DFT results

## InSb₂O₄Br (No. 123), neutral Sb on the In site (Sb_In), 32-atom cell, from the pure elements
r²SCAN+rVV10 results
energy of formation: 2.5 eV

## Y₆C₂N (No. 12), neutral C vacancy defect (Vac_C), 36-atom cell, from the pure elements
HSE06 results
remark: doubtful: it includes the strain energy of another functional's geometry
energy of formation: 1.8 eV

## TaTi₂C₂Si (No. 164), neutral B interstitial (Bᵢ), 48-atom cell, from the pure elements
r2SCAN results
remark: doubtful
energy of formation: 0.9 eV

## CaCdPH (No. 186), neutral Cd vacancy defect (Vac_Cd), 32-atom cell, from the pure elements
r²SCAN+D3(BJ)-ATM results
energy of formation: 3.3 eV

## NaCu₂H₂Se₂O₁₀ (No. 12), neutral O vacancy defect (Vac_O) (site 1 of 4), 34-atom cell, from the pure elements
r2SCAN results
energy of formation: 2.9 eV

## In₂GaAs₃ (No. 6), neutral In on the Ga site (In_Ga) (site 1 of 2), 24-atom cell, from the pure elements
PBEsol results
energy of formation: 0.2 eV

## SnGe₄SiN₈ (No. 82), neutral Ge vacancy defect (Vac_Ge), 28-atom cell, from the pure elements
PBEsol results
energy of formation: 8.0 eV

## Ti₂Mn₃Si (No. 194), neutral Si vacancy defect (Vac_Si), 36-atom cell, from the pure elements
PET-OMat-S (machine-learned potential) results
energy of formation: 3.8 eV